Simulation summary

According to LAK on r²SCAN geometries, an O atom (bonded to 2 Ga and 1 Zn at 1.83 to 1.96 Å) (the lower in coupling of 2 such) in amorphous Ga-Zn-O with Ga:Zn = 2:1 (non-defective cell, melt-quench realization 8) (remark: such values missed their lab check; a learned potential made the glass) has an oxygen-17 quadrupolar coupling C_Q of -4.58 MHz.
At the HSE06 at r²SCAN's lattice level, a zinc atom occupying an indium lattice site adjacent to a nitrogen atom occupying an oxygen lattice site (Zn$_{In}$–N$_{O}$) in c-In$_2$O$_3$ (charge +4, C1 symmetry, local vibrational mode: the highest of 4 found about its light atoms) (remark: its lab check passed, but had no case like this; the defect has a further local mode, which wasn't calculated) shows a harmonic vibrational wavenumber of 1469 cm-1.
According to HSE06-D3(BJ)//r²SCAN+rVV10, the reaction Si2H5* → SiH2* + SiH3* (decomposition of an adsorbed fragment; the group's SiH3 moves to a surface Si atom that is two bonds from its site, and its Si atom bonds to a surface Ge atom that is two bonds from its site) at the two atoms of one dimer (Si-Si2H5 and Si-H) on otherwise clean 2×1 surface of fully strained Si$_{0.5}$Ge$_{0.5}$(001) on Si, in-plane strain −2.0% (2.36 nm² supercell) (remark: r2SCAN+rVV10 missed its lab check on barriers; a lower path may exist; one random arrangement of the alloy; the reference surface isn't in its lowest form) has an activation barrier relative to the start of the reaction pathway of 1.93 eV.
At the B2GP-PLYP-D3(BJ)//ωB97X-D3(BJ) level, gaseous MoCp(CO) (name: carbonyl(cyclopentadienyl)molybdenum) (remark: not checked against measurements; a ground state's spin is unsure; spin-contaminated; this method's vertical and adiabatic electronic energies are in an impossible order, so at least one is poor) shows an EA_vert of 0.69 eV.